First-principles data

crystal & system & theory & remark & result \\
\hline
[Co(C2O4)2(H2O)2]²⁻ dianion in the aqueous phase & octahedral, quartet, ligand bound by 4 carboxyl O; ligand, in any protonation state: oxalate & ωB97M-V/SMD//B3LYP-D4 with no outer waters & - & IAO-derived charge on the cobalt atom 1.40 e; mean intrinsic atomic orbital charge per oxalate ligand -1.78 e; mean net charge per inner-sphere water molecule in the intrinsic atomic orbital basis 0.08 e; most positive H atomic charge (IAO) 0.430 e; spin population on Co 2.78 \\
[Co(C3H4N2)2(H2O)4]²⁺ dissolved in water & octahedral, quartet, ligand bound by 2 ring N, protonated at ring N ×2; ligand, in any protonation state: imidazole & ωB97M-V/SMD//B3LYP-D4 with no outer waters & - & IAO-derived charge on the cobalt atom 1.40 e; mean intrinsic atomic orbital charge per imidazole ligand 0.14 e; mean net charge per inner-sphere water molecule in the intrinsic atomic orbital basis 0.08 e; most positive H atomic charge (IAO) 0.431 e; spin population on Co 2.78 \\
[Co(C2H3N3)(H2O)5]²⁺ dissolved in water & octahedral, quartet, ligand bound by 1 ring N, protonated at ring N; ligand, in any protonation state: 1,2,3-triazole & ωB97M-V/SMD//B3LYP-D4 with no outer waters & - & IAO-derived charge on the cobalt atom 1.42 e; intrinsic atomic orbital charge on the 1,2,3-triazole ligand 0.15 e; mean net charge per inner-sphere water molecule in the intrinsic atomic orbital basis 0.09 e; most positive H atomic charge (IAO) 0.436 e; spin population on Co 2.79 \\
[Co(H2PO4)2(H2O)4] in water & octahedral, quartet, ligand bound by 2 phosphoryl O, protonated at phosphoryl O ×4; ligand, in any protonation state: phosphate & ωB97M-V/SMD//B3LYP-D4 with no outer waters & - & IAO-derived charge on the cobalt atom 1.42 e; ⟨q_IAO(H2PO4)⟩ per ligand -0.82 e; mean net charge per inner-sphere water molecule in the intrinsic atomic orbital basis 0.06 e; most positive H atomic charge (IAO) 0.439 e; spin population on Co 2.80 \\
[Co(OH)2(H2O)4]+ (solvent: water) & S = 0 state in an octahedral environment & ωB97M-V/SMD//B3LYP-D4 with no outer waters & - & IAO-derived charge on the cobalt atom 1.46 e; mean net charge per inner-sphere water molecule in the intrinsic atomic orbital basis 0.17 e; ⟨q_IAO⟩ of the OH ligands -0.57 e; most positive H atomic charge (IAO) 0.442 e \\
[Co(C3H5O3)(H2O)5]+ (solvent: water) & octahedral, quartet, ligand bound by 1 carboxyl O, protonated at alcohol O; ligand, in any protonation state: L-lactate & ωB97M-V/SMD//B3LYP-D4 with no outer waters & - & IAO-derived charge on the cobalt atom 1.43 e; intrinsic atomic orbital charge on the L-lactate ligand -0.77 e; mean net charge per inner-sphere water molecule in the intrinsic atomic orbital basis 0.07 e; most positive H atomic charge (IAO) 0.434 e; spin population on Co 2.80 \\
[Co(NH3)(OH)(H2O)4]+ (solvent: water) & geometry: octahedral, multiplicity: 4 & ωB97M-V/SMD//B3LYP-D4 with no outer waters & a structure keeps a stray imaginary mode & IAO-derived charge on the cobalt atom 1.38 e; intrinsic atomic orbital charge on the ammonia ligand 0.12 e; mean net charge per inner-sphere water molecule in the intrinsic atomic orbital basis 0.07 e; net IAO charge on coordinated hydroxide -0.79 e; most positive H atomic charge (IAO) 0.428 e; spin population on Co 2.77 \\
[Co(CH4N2O)(H2O)5]²⁺ dissolved in water & octahedral, quartet, ligand bound by 1 carbonyl O; ligand, in any protonation state: urea & ωB97M-V/SMD//B3LYP-D4 with no outer waters & - & IAO-derived charge on the cobalt atom 1.43 e; intrinsic atomic orbital charge on the urea ligand 0.10 e; mean net charge per inner-sphere water molecule in the intrinsic atomic orbital basis 0.09 e; most positive H atomic charge (IAO) 0.437 e; spin population on Co 2.80 \\
[Co(C2H3N)(H2O)5]²⁺ dissolved in water & octahedral, quartet, ligand bound by 1 N; ligand, in any protonation state: acetonitrile & ωB97M-V/SMD//B3LYP-D4 with no outer waters & - & IAO-derived charge on the cobalt atom 1.43 e; intrinsic atomic orbital charge on the acetonitrile ligand 0.11 e; mean net charge per inner-sphere water molecule in the intrinsic atomic orbital basis 0.09 e; most positive H atomic charge (IAO) 0.437 e; spin population on Co 2.80 \\
aqueous [Co(NH3)3(H2O)3]²⁺ & octahedral, quartet & ωB97M-V/SMD//B3LYP-D4 with no outer waters & - & IAO-derived charge on the cobalt atom 1.39 e; average IAO charge per NH3 ligand 0.12 e; mean net charge per inner-sphere water molecule in the intrinsic atomic orbital basis 0.08 e; most positive H atomic charge (IAO) 0.431 e; spin population on Co 2.78 \\
[Co(SO3)(H2O)5] in water & octahedral, quartet, ligand bound by 1 O; ligand, in any protonation state: sulfite & ωB97M-V/SMD//B3LYP-D4 with no outer waters & - & IAO-derived charge on the cobalt atom 1.40 e; SO3 ligand group charge from intrinsic atomic orbital analysis -1.57 e; mean net charge per inner-sphere water molecule in the intrinsic atomic orbital basis 0.03 e; most positive H atomic charge (IAO) 0.433 e; spin population on Co 2.79 \\
[Co(HO2)2(H2O)3] in water & trigonal bipyramidal, quartet, ligand bound by 2 O, protonated at O ×2; ligand, in any protonation state: peroxide & ωB97M-V/SMD//B3LYP-D4 with no outer waters & - & IAO-derived charge on the cobalt atom 1.36 e; ⟨q_IAO(HO2)⟩ per ligand -0.75 e; mean net charge per inner-sphere water molecule in the intrinsic atomic orbital basis 0.05 e; most positive H atomic charge (IAO) 0.439 e; spin population on Co 2.71 \\
[Co(C3H5NO2S)(H2O)3] in water & octahedral, quartet, ligand bound by 1 amine N, 1 carboxyl O and 1 thiol S; ligand, in any protonation state: L-cysteinate & ωB97M-V/SMD//B3LYP-D4 with no outer waters & - & IAO-derived charge on the cobalt atom 1.31 e; intrinsic atomic orbital charge on the L-cysteinate ligand -1.52 e; mean net charge per inner-sphere water molecule in the intrinsic atomic orbital basis 0.07 e; most positive H atomic charge (IAO) 0.428 e; spin population on Co 2.73 \\
[Co(NH3)5(OH)]²⁺ dissolved in water & S = 0 state in an octahedral environment & ωB97M-V/SMD//B3LYP-D4 with no outer waters & - & IAO-derived charge on the cobalt atom 1.33 e; average IAO charge per NH3 ligand 0.26 e; net IAO charge on coordinated hydroxide -0.63 e; most positive H atomic charge (IAO) 0.368 e \\
[Co(C2HO4)(H2O)5]+ (solvent: water) & octahedral, quartet, ligand bound by 1 carboxyl O, protonated at carboxyl O; ligand, in any protonation state: oxalate & ωB97M-V/SMD//B3LYP-D4 with no outer waters & - & IAO-derived charge on the cobalt atom 1.43 e; intrinsic atomic orbital charge on the oxalate ligand -0.80 e; mean net charge per inner-sphere water molecule in the intrinsic atomic orbital basis 0.07 e; most positive H atomic charge (IAO) 0.435 e; spin population on Co 2.80 \\
[Co(C2H4N4)(H2O)5]²⁺ dissolved in water & octahedral, quartet, ligand bound by 1 ring N, protonated at ring N; ligand, in any protonation state: 3-amino-1,2,4-triazole & ωB97M-V/SMD//B3LYP-D4 with no outer waters & - & IAO-derived charge on the cobalt atom 1.42 e; intrinsic atomic orbital charge on the 3-amino-1,2,4-triazole ligand 0.12 e; mean net charge per inner-sphere water molecule in the intrinsic atomic orbital basis 0.09 e; most positive H atomic charge (IAO) 0.436 e; spin population on Co 2.79 \\
[Co(C3H3NS)(H2O)5]²⁺ dissolved in water & octahedral, quartet, ligand bound by 1 ring N; ligand, in any protonation state: thiazole & ωB97M-V/SMD//B3LYP-D4 with no outer waters & - & IAO-derived charge on the cobalt atom 1.43 e; intrinsic atomic orbital charge on the thiazole ligand 0.12 e; mean net charge per inner-sphere water molecule in the intrinsic atomic orbital basis 0.09 e; most positive H atomic charge (IAO) 0.435 e; spin population on Co 2.79 \\
[CoCl2(OH)(H2O)2]⁻ dissolved in water & trigonal bipyramidal, quartet & ωB97M-V/SMD//B3LYP-D4 with no outer waters & - & IAO-derived charge on the cobalt atom 1.29 e; average net charge per Cl ligand from IAO population analysis -0.80 e; mean net charge per inner-sphere water molecule in the intrinsic atomic orbital basis 0.04 e; net IAO charge on coordinated hydroxide -0.78 e; most positive H atomic charge (IAO) 0.429 e; spin population on Co 2.74 \\
[CoCl4(H2O)2]⁻ dissolved in water & S = 0 state in an octahedral environment & ωB97M-V/SMD//B3LYP-D4 with no outer waters & a closed shell was kept, though an open one is lower; a structure keeps a stray imaginary mode & IAO-derived charge on the cobalt atom 1.21 e; average net charge per Cl ligand from IAO population analysis -0.62 e; mean net charge per inner-sphere water molecule in the intrinsic atomic orbital basis 0.14 e; most positive H atomic charge (IAO) 0.433 e \\
aqueous [CoF5(OH)]³⁻ ion & OC-6 geometry, quintet & ωB97M-V/SMD//B3LYP-D4 with no outer waters & a species may have a lower form & IAO-derived charge on the cobalt atom 1.91 e; average net charge per F ligand from IAO population analysis -0.84 e; net IAO charge on coordinated hydroxide -0.71 e; most positive H atomic charge (IAO) 0.368 e; spin population on Co 3.31 \\